{"formula": "Sn2S3Te", "sg": "P3m1", "case": "neutral Te vacancy, 24-atom cell, from the pure elements", "xc": "HSE06+D3(BJ)", "remark": "doubtful: it includes the strain energy of another functional's geometry", "E_f [eV]": 1.05}
{"formula": "thallium gallium oxide TlGaO2", "sg": "Ima2", "case": "neutral Ga_i, 32-atom supercell, referenced to the pure elements", "xc": "PET-OMat-S+D3(BJ) (machine-learned potential)", "E_f [eV]": 2.33}